DFT results

According to r2SCAN, tetragonal WCo₂ in I4/mmm has a ρ of 13.47 g/cm³, an energy above the convex hull of competing phases of 142 meV atom⁻¹, an energy of cohesion of 5.66 eV atom⁻¹ and a DOS(EF) of 0.25 per eV per atom.
At the r²SCAN+rVV10 level, a (010) slab of monoclinic CsFeAlH₆ in C2/m (no spin) shows a VBM depth below vacuum of 4.26 eV.
According to r2SCAN, orthorhombic TaO(AsO₄) in Cmc2₁ has a ρ of 5.11 g/cm³, an energy above the convex hull of competing phases of -60 meV atom⁻¹ and an energy of cohesion of 5.80 eV atom⁻¹.
At the anisotropic Eliashberg theory in r²SCAN level, La4S2Br3 in P-3m1 shows an anisotropic Eliashberg Tc (r2SCAN, with any spin-orbit correction) of 1.2 K.
According to r²SCAN, from the optical spectrum, trigonal KY₂S₃ in P3̄m1 has an intraband plasma frequency of 3.11 eV.
According to r²SCAN, of the electrons alone, at long wavelengths, Li7I8 in C2 has a birefringence Δn of 0.136 and a refractive index of 1.784.
At the PBEsol, with HSE06's band energies level, tetragonal Be₂TeSe in I4̄2d (carriers: holes) shows an acoustic scattering fraction of the p-type resistivity ρac/ρ (nearest 5%) of 15 % and a valence-band DOS mass m*_DOS based on HSE06 band energies of 0.53 m_e.
At the r²SCAN+rVV10 level, Mg4Se3S in R3m shows an incompressibility of 53 GPa.